First-principles data

When a Cu vacancy in orthorhombic BiCuPtS₃ (P2₁2₁2₁) is calculated with HSE06 hybrid DFT, the trap level Et − Ev (0/-) is 0.01 eV and the trap depth Ec − Et (0/-) is 1.26 eV.
We ran r2SCAN with HSE06 band edges on an O dopant on a N site in monoclinic YWN₃ (P2₁/m) (at (0.07, 0.25, 0.65) on a 2e lattice site) (remark: further charges may be stable) and found that its trap level Et − Ev (+/0) is 2.17 eV and its trap depth Ec − Et (+/0) is 0.22 eV.
We ran HSE06 hybrid DFT on an O vacancy in trigonal Mg₂ZnO₃ (P-3m1) (2d position, fractional coordinates 1/3, 2/3, 0.83) (remark: further charges may be stable) and found that its trap level Et − Ev (2+/+) is 2.60 eV, its trap depth Ec − Et (2+/+) is 2.37 eV, its trap level Et − Ev (+/0) is 2.89 eV and its trap depth Ec − Et (+/0) is 2.08 eV.
When In on Cu's site in chalcopyrite CuInS2 (I-42d) is calculated with r2SCAN with HSE06 band edges (remark: further charges may be stable), the trap level Et − Ev (2+/+) is 1.14 eV, the trap depth Ec − Et (2+/+) is 0.05 eV, the trap level Et − Ev (+/0) is 1.18 eV and the trap depth Ec − Et (+/0) is 0.01 eV.